TaN(100) (cubic, clean, distorted), C atom (bonded to H and 2 C; one of 2 alike) of intact adsorbed CoCp2, surface coverage 0.65 nm⁻²
functional: RPBE ΔSCF on r2SCAN+rVV10 geometries
remark: its lab check passed, but had no case like this; the thin slab distorts; the surface is metastable, as it has a lower form; partly dissociated, with a bond stretched by over 18%; the slab is probably too thin, so it may be 0.4 eV off
binding energy of the C 1s photoemission line (zero at the Fermi level, calibrated using one measured line): 284.45 eV

F-decorated O vacancy near the interface of amorphous SiO2 on amorphous InGaZnO4, 6.3 Å from interface 2 on the amorphous InGaZnO4 side
functional: HSE06
remark: one site in one model; an unsure charge correction; a lower structure may be missing; not checked against measurements
E_bind (> 0 if bound) relative to interstitial F 5.1 Å into amorphous InGaZnO4, E_F at VBM (a-InGaZnO4): 1.61 eV
binding energy of F relative to interstitial F at 5.1 Å into the amorphous InGaZnO4, positive for bound, E_F at the a-InGaZnO4 midgap: 1.61 eV

hexagonal GaN, Li–Mn complex (Li(i)–Mn(Ga)), charge 0, spin 5/2, about Cs symmetry, nucleus: Mn with 4 N at 1.99 to 2.15 Å and 1 Li at 2.31 Å, part of the defect and with the most spin
functional: PBEsol on HSE06 geometries
remark: transition-metal guests' couplings missed their lab check; the orbital term is left out, and may be large
⁵⁵Mn isotropic hyperfine coupling constant: -64.8 MHz
⁵⁵Mn anisotropic hyperfine coupling b (A∥ = a + 2b): 0.18 MHz

gas-phase dissociative ionization e⁻ + MoO2H(iPr-amd) → MoO2H + iPr-amd⁺ (rearranged) + 2 e⁻, iPr-amd: N,N'-diisopropylacetamidinato
functional: PBE0-D3(BJ)//ωB97X-D3(BJ)
remark: not checked against measurements
thermodynamic threshold energy at 0 K: 10.18 eV

monoclinic ZrO2 (P21/c), Sc–Nb complex (Sc(Zr)–Nb(Zr)), charge +1, spin 1/2, about C1 symmetry, nucleus: Zr with 7 O at 2.06 to 2.26 Å, 2.26 Å from the atom with the most spin
functional: PBEsol on HSE06 geometries
remark: a lower, rearranged state exists
⁹¹Zr quadrupole coupling constant C_Q: -30.4 MHz
net unpaired spin inside the atomic Voronoi polyhedron: -0.010 electrons

a single Cl adatom on Ag(100)
functional: transition-state theory on PBEsol with r2SCAN+rVV10's prefactor
remark: the same calculation in r2SCAN+rVV10 missed its lab check on barriers
per-path rate constant for hopping in the lowest-barrier direction at 25 °C: 4.5e+09 s⁻¹
per-path rate constant for hopping in the lowest-barrier direction at 100 °C: 1.4e+10 s⁻¹
per-path rate constant for hopping in the lowest-barrier direction at 250 °C: 4.9e+10 s⁻¹

zinc-blende SiGe (F-43m), B on Ge's site next to a vacancy of Si, an ordered alloy, charge 0, C3v symmetry, local vibrational mode: the 2nd highest of 3, in a phonon gap
functional: RPBE at r2SCAN's lattice
remark: its lab check passed, but had no case like this; may depend on the cell's size and k-points
harmonic frequency: 275 cm⁻¹

Si vacancy near the interface of nitrided SiO2 on Si(110), 2.7 Å past interface 1 into silicon, position bonded to 4 Si, electron chemical potential at the Si VBM, atomic chemical potential from Si
functional: r²SCAN
remark: one site in one model; not checked against measurements
ΔE_f, charge state -1: 3.97 eV

amorphous Ga-Zn oxide (Ga:Zn = 5:1), O atom (bonded to 3 Ga and 1 Zn; 2.62 Å from the defect) at interstitial H (charge -1; as H on metal; nearest metals Ga at 1.5 Å, Zn at 2.2 Å, Ga at 2.7 Å, Ga at 3.0 Å and Ga at 3.3 Å)
functional: HSE06 on r2SCAN geometries
remark: such values missed their lab check; a learned potential made the glass; usually not the lowest form at this charge; includes a lasting rearrangement of the glass; the sign means little, as η is near 1
C_Q (e²qQ/h) of ¹⁷O: 4.54 MHz

rutile GeO2 (P42/mnm) doped with W on 2.08% of the Ge sites (7.5×10²⁰ cm⁻³), neutral dopant superlattice, lattice fixed at the undoped r2SCAN value, D_2h site, without SOC
functional: r²SCAN
remark: not checked against measurements; another form is close in energy, and other methods may prefer it; dopant states pin the Fermi level, so the carrier count is an estimate
calculated band centre of the majority-spin W d impurity band in the band gap above the VBM: 1.65 eV
calculated bottom of the majority-spin W d level in the gap, above the valence band edge: 1.64 eV
calculated upper edge of the majority-spin tungsten d level in the band gap above the valence-band maximum: 1.65 eV
occupancy of the majority-spin in-gap W d level: 100 %
fraction on W of the majority-spin W d level in the gap: 78 %

hexagonal Ti3SiC2 (P63/mmc), Rh atom occupying a Ti lattice site (Rh(Ti)), most stable of the symmetry-inequivalent sites
functional: PBEsol on r2SCAN geometries
remark: not checked against measurements
heat of solution of rhodium (references: bulk Rh and bulk Ti): 2.09 eV

low-cristobalite SiO2(101) (single-silanol coverage: 4.9 nm⁻²), band of the symmetric Si-C stretch of CH3 bonded to Si (mixed with the symmetric Si-O stretch of O bonded to two Si; one mode per cell) at the reacting site before the step O-SiMe3* + [AlMe2(OiPr)]2 → O-Al2Me3(OiPr)2* + SiMe4 (earlier: SiMe3(NMe2) binds at O-H and loses NMe2 as HNMe2), cell area 1.6 nm²
functional: r2SCAN+rVV10
remark: such values missed their lab check in r2SCAN+rVV10; less sure, as it couples to atoms that were held
harmonic vibrational frequency: 600 cm⁻¹
ν̃_harm with H replaced by ²H: 545 cm⁻¹